Simulation summary

compound  space group  system  method  E_vac − E_CBM [eV]
tetragonal Ba2Mn2OSe2F2  #139  (1 0 1) surface, half a plane of Se termination above F, from the bulk band edges  DFT-HSE06  2.07
monoclinic Gd2W4O15 (gadolinium tungsten oxide)  #14  (0 1 1) surface, O termination above 2 O, from the bulk band edges  DFT-HSE06  3.46